Computed values

K2CoMnF6 in P4/mmm / r²SCAN+U / net spin moment 0.00 Bohr magnetons per atom
CsCrBr₂Cl in No. 123 / r²SCAN+rVV10 / net spin moment 0.80 Bohr magnetons per atom